Calculated properties

Task: estimate the r²SCAN+rVV10 result for trigonal discandium carbide (0001) on top of hexagonal niobium nitride (10-10).
Answer: work of separation 3.67 J/m², shortest distance across 2.14 Å and contact potential -1.39 eV